First-principles data

DFT-r2SCAN predicts that CaScPt<sub>2</sub>Ga<sub>2</sub> [#164] has a formation energy per atom of -1.1 eV per atom.